First-principles data

DFT-r2SCAN run on tetragonal perovskite BaTiO3, erbium-for-barium substitution (remark: the perfect host is probably unstable at 0 K) finished: Bader charge of the Er atom in charge state +1 = 2.22 e